Simulation summary

r²SCAN+rVV10 run on GdBi31O16Se32 (P1, No. 1) finished: bulk modulus B = 54 GPa
r2SCAN run on Y3RuO7 (C2221, No. 20) finished: theoretical VBM–CBM gap = 1.10 eV